Simulation summary

[r²SCAN+rVV10] Tl2ThTe3 (P21/m), (001) surface: ionization energy = 4.61 eV
[r²SCAN] lanthanum orthoantimonate (LaSbO4) (P21/c, No. 14), (100) slab: ionization energy = 5.97 eV
[r²SCAN] weberite-type Dy3TaO7(011) slab (C2221, No. 20) (remark: 4f levels left out): ionization energy = 6.42 eV
[r²SCAN] MgCdZn2O4 (Pmn21), (110) surface: ionization energy = 5.95 eV